DFT results

Compound	Symmetry	Method	Result
AgErSi	No. 189	r2SCAN	mean Bader charge (Er) 1.59 e; mean Bader charge (Ag) -0.51 e; mean Bader charge (Si) -1.08 e
Sn2La5	No. 15	r2SCAN	mean Bader charge (La) 0.74 e; mean Bader charge (Sn) -1.85 e